DFT results

Q: What does HSE06 hybrid DFT give for monoclinic Ni3Pd2Co2 in Cm (+3% [010]/[100] shear strain)?
A: The magnetic moment is 1.03 μB/atom.

Task: estimate the SevenNet-l3i5 (machine-learned potential) result for tetragonal InCoMn2N in P4/mmm.
Answer: elastic constant C44 34.96 GPa, Poisson's ratio (Hill average) 0.349, longitudinal speed of sound in a polycrystal 5.441 km/s, transverse speed of sound in a polycrystal 2.617 km/s and elastic Debye temperature 383.2 K